* Lu2Sc6N7 (Fm-3m): r2SCAN magnetization M 0.00 μ_B/atom
* Ge4TeSe3 (Pmn21), (100) surface: band alignment in G0W0 (on r2SCAN's bands) (remark: the crystal distorts in a learned potential) ionization energy (G0W0) 5.04 eV, G0W0 electron affinity 4.21 eV, G0W0 driving force for photocatalytic hydrogen evolution at pH 7 -0.18 eV, O₂/H₂O redox energy at pH 7 relative to the G0W0 quasiparticle VBM -0.21 eV, lower of the G0W0 driving forces for HER and OER on the most stable facet at pH 7 -0.21 eV
* Ni2GaSi3 (P42/mcm, no. 132): r2SCAN average volume per atom 13.3 A^3/atom
* ThMnB2 (Pnma, no. 62): r2SCAN ΔEf -0.32 eV atom⁻¹
* Ta2Co3Rh3 (Im-3m), interstitial H: r2SCAN Eb of one added H atom 0.40 eV, change in total magnetic moment of the cell on adding one H atom -1.19 Bohr magnetons
* ordered Ba0.75Sr0.25SnO3 (Pmmm, no. 47): r2SCANh ρ_calc 7.02 g/cm3, energy above the convex hull of competing phases 9 meV/atom
* YNiIn2 (I4mm, no. 107), (1 1 0) slab: r2SCAN (remark: on (110), C next to Ni, H to In, Ni and Y) r2SCAN energy of CH4 fragments coadsorbed on neighboring sites 0.39 eV
* In3SbS6 (P21/m, no. 11): r2SCAN+rVV10 average volume per atom 23.0 A^3/atom
* La4YON4 (C2/m, no. 12): PBEsol bulk modulus B0 138 GPa
* AgCdAsS3 (P4322, no. 95): HSE06 magnetization M 0.00 μ_B/atom
* Li7MgScHf6N12 (C2, no. 5): r2SCAN bulk modulus B0 164 GPa
* CuAl2AsSe2 (I-4m2, no. 119): HSE06 magnetization M 0.00 μ_B/atom